{"formula": "W self-diffusion along the Σ9 (221)[1-10] symmetric tilt grain boundary in bcc W", "xc": "DFT (r2SCAN)", "remark": "this method missed its lab check; may depend on the cell's width", "energy required to form a W self-interstitial [eV]": 0.63}
{"formula": "iridium", "sg": "#225", "case": "selenium on an iridium site at a coherent twin boundary (CTB) on (111)", "xc": "DFT (r2SCAN)", "remark": "this method missed its lab check", "change in fault energy per 1% of sites, estimated for a dilute random solid solution [mJ/m²]": -11.1}
{"formula": "amorphous In-Ga-Zn oxide (In:Ga:Zn = 3:2:1)", "case": "Ga atom (with a share of the trapped electrons; neighbours O at 1.87, 1.90 and 2.02 Å; nearest metal Zn at 2.52 Å; 3.63 Å from the defect) at interstitial H (charge -1; as a hydroxyl; nearest metals Ga at 2.4 Å, In at 2.8 Å, Zn at 2.9 Å, Zn at 3.0 Å and Ga at 3.6 Å)", "xc": "DFT (r2SCAN)", "remark": "such values missed their lab check; a learned potential made the glass; it may ionize in a larger cell; metals trap two of the electrons, and in HSE06 such forms are almost never as stable as charge +1; includes a lasting rearrangement of the glass", "⁷¹Ga QCC (C_Q) [MHz]": 23.9, "ηQ": 0.76}
{"formula": "C2H5 on N(CH3)2-precovered Mo(110) (4.5 N(CH3)2/nm²)", "case": "1.12 nm² surface supercell", "xc": "RPBE//rev-vdW-DF2", "remark": "the same calculation in rev-vdW-DF2 missed its lab check on clean surfaces; the layer rearranges into a higher form than its reference, and a lower one may exist", "formation energy relative to CH4(g) and H2(g) [eV]": 2.52, "E_ads − E_ads(clean surface), positive if weaker [eV]": 1.20}
{"formula": "bare GaAs(110)", "case": "band of the symmetric N-C stretch of CH3 bonded to N (one mode per cell) at the reacting site after the step SiMe3(NMe2) → SiMe3* + NMe2*, 1.4 nm² cell", "xc": "r2SCAN+rVV10", "remark": "the product may have lower forms", "mean length of the bonds involved in the stretch [Å]": 1.445, "Cartesian harmonic force constant k coupling the two atoms along their bond [eV/Å²]": 21.0, "proportion of the band due to the named motion [%]": 76}
{"formula": "carbon", "sg": "#227", "case": "carbon–carbon complex (C(i)–C(i)), charge -1, C1 symmetry, local vibrational mode: the highest of 9 found about its light atoms, mainly a stretch of C-C", "xc": "PBEsol at r2SCAN's lattice", "harmonic vibrational frequency [cm-1]": 1950}
{"formula": "bare Pt(111)", "case": "surface Pt atom (bonded to 9 Pt, and to F of the adsorbate; 0.1 Å above the adsorbate-free surface's top heavy atom; one of 2 alike) beside reacted NF3 (split into FN (on Pt) and 2 × F (on Pt)), coverage 0.94 per nm²", "xc": "r2SCAN on r2SCAN+rVV10 geometries", "remark": "other products may be lower", "Q_Bader of Pt (ground state) [e]": 0.31, "Bader charge on Pt in the core-hole state, including the charge of the hole [e]": 0.29}
{"formula": "metallic silver", "sg": "#225", "case": "(110)[001] shear loading, all other σij = 0", "xc": "DFT (PBEsol)", "remark": "the same calculation in r2SCAN missed its lab check; in r2SCAN an instability sets in before the peak", "ideal shear strength (ISS) taken as the first peak in true stress [GPa]": 8.37}
{"formula": "amorphous In-Zn oxide (In:Zn = 1:5)", "case": "O atom (bonded to 3 In and 1 Zn at 1.96 to 2.31 Å), defect-free, quenched sample 3", "xc": "HSE06 on r2SCAN geometries", "remark": "such values missed their lab check; a learned potential made the glass", "electric quadrupole coupling constant C_Q of the O-17 nucleus [MHz]": 1.78}
{"formula": "CdTe", "sg": "F-43m", "case": "in shear on (001) along [110], other stresses relaxed", "xc": "DFT (r2SCAN)", "length of the most stretched Cd–Te bond at 17.5% shear strain [Å]": 2.907, "length of the most stretched Cd–Te bond at 21% shear strain [Å]": 2.930, "length of the most stretched Cd–Te bond at 24.5% shear strain [Å]": 2.958, "length of the most stretched Cd–Te bond at 28% shear strain [Å]": 2.993, "length of the most stretched Cd–Te bond at 31.5% shear strain [Å]": 3.041, "length of the most stretched Cd–Te bond at 33.7% shear strain [Å]": 3.089}
{"formula": "α-aluminum(III) oxide", "case": "germanium–gallium complex (Ge(Al)–Ga(Al)), charge +1, atom: Ga with 6 O at 1.87 to 2.10 Å, part of the defect", "xc": "DFT (r2SCAN)", "QTAIM atomic charge of Ga in the ground state [e]": 1.98}
{"formula": "MFM capacitor at V = 0 (film: Pca21 Hf0.5Zr0.5O2 (001), both electrodes: RuO2 (100) with O termination)", "case": "6 cation planes thick, ordered alloy, rutile RuO2 strained to fit the film, abrupt single-domain model, polarization counted from cubic fluorite", "xc": "r2SCAN+rVV10", "remark": "not checked against measurements", "minimum principal strain of the electrode matched to the film (tensile positive) [%]": -4.0, "highest eigenvalue of the in-plane strain tensor of the electrode matched to the film (tension positive) [%]": -1.3}
{"formula": "Si2H6* → SiH3SiH2* + H* on Rh(111) precovered with 11.9 F/nm²", "case": "1.01 nm² surface supercell", "xc": "RPBE//rev-vdW-DF2", "remark": "an adsorbed state may be short-lived; it may split as it lands; the saddle has no imaginary mode on a rigid slab; a reactant or product has no intact minimum; the reactant is unbound in this method, so this means little", "Ea from the adsorbed reactant [eV]": 0.20}
{"formula": "clean hexagonal La2O3(0001) slab", "case": "ordered monolayer of the phosphonic acid C8H19O3P (R-PO(OH)2 → RPO3H* + H*, R = octyl, H* on a surface anion)", "xc": "BEEF-vdW on rev-vdW-DF2 geometries", "remark": "this kind of calculation missed its lab check; at one density or more, protons moved, so the layer isn't quite the equation's product; at one density or more, includes a rearrangement of the surface", "most favourable monolayer density in terms of energy per molecule (of 2.99, 3.74 and 4.99) [molecules/nm²]": 3.74}
{"formula": "the reaction RuO(chd)* → RuO* + chd* on Ru(0001)", "case": "chd: 1,3-cyclohexadiene", "xc": "rev-vdW-DF2", "remark": "the barrier may be too low, as DFT didn't follow the whole path", "Ru–C distance in the transition state, breaking bond [Å]": 3.01, "magnitude of the imaginary vibrational wavenumber at the saddle point, slab kept rigid [cm-1]": 72, "net atomic Bader charges summed over the adsorbate in the transition state [e]": -0.76, "zero-point energy correction to the forward activation energy [eV]": -0.02}
{"formula": "β-Si3N4(0001) bearing 6.0 NH2 groups and 6.0 NH groups per nm²", "case": "reaction N-H* + N-SiHCl2* → (N)2SiHCl* + HCl (later ligand exchange; following N-H* + SiHCl3 → N-SiHCl2* + HCl; the grafted Si is bonded to one NH of the surface), surface cell area 1.50 nm²", "xc": "RPBE//r2SCAN+rVV10", "remark": "r2SCAN+rVV10 missed its lab check on barriers; a higher saddle may lie on the way; the saddle covers only a later part of the step; the saddle covers only part of the step", "barrier for the back reaction of the adsorbed products [eV]": 0.38}